Computed values

compound  method  Hirshfeld charge on the Rh in the first reactant [e]  C-H distance (reacting bond in the second reactant) [Å]  C-H Mayer bond order (reacting bond in the second reactant)  Hirshfeld charge on the C in the second reactant [e]
oxidative addition Rh(CH2CHCH2)(CO)2(g) + CH4(g) → RhH(CH2CHCH2)(CH3)(CO)2(g)  ωB97X-D3(BJ)  0.16  1.10  1.00  -0.17